Co2Sn3Te3 [R-3]; r2SCAN meta-GGA; shear modulus 56.1 GPa; Young's modulus 136 GPa; Poisson ratio 0.22; density 7.46 g/cm³; hydrostatic bulk modulus 79.7 GPa; universal anisotropy index 0.21 [experiment: CoSn1.5Te1.5 (alloy, trigonal, R-3): density 7.5 g/cm³ (calculated from X-ray cell)]
CaAgSn2S4 [P2/m]; r2SCAN meta-GGA; shear modulus 28.1 GPa; Young's modulus 73.3 GPa; Poisson ratio 0.31; density 4.75 g/cm³; hydrostatic bulk modulus 62.6 GPa; universal anisotropy index 0.46
CrMnRh4Ga2 [P4/mmm]; r2SCAN meta-GGA; shear modulus 90.2 GPa; Young's modulus 236 GPa; Poisson ratio 0.31; density 10 g/cm³; hydrostatic bulk modulus 204 GPa; universal anisotropy index 0.72
NiCo2O4 [Imma]; r²SCAN+U; shear modulus 78.1 GPa; Young's modulus 209 GPa; Poisson ratio 0.34; density 6.10 g/cm³; hydrostatic bulk modulus 206 GPa; universal anisotropy index 0.79 [experiment: NiCo2O4 (spinel, Fd-3m): density 6.015 g/cm³ (X-ray density)]